Calculated properties

According to DFT (LDA), a slab cut parallel to the (100) plane of ReCoB (thickness t ≈ 8 Å) has a calculated E_gap of 0.00 eV.
According to DFT (LDA), a 2D form of ZrPI [P3m1] (2 ML) has a calculated E_gap of 0.51 eV.
According to HSE06@PBE, the (110) surface plane of chalcopyrite BeSiAs₂ (3.8 Å thick layer) has a calculated E_gap of 1.98 eV.
At the PW91 level, the (112̄0) surface plane of Ga₂NP [P3m1] (5.3 Å thick layer) shows a calculated E_gap of 1.07 eV.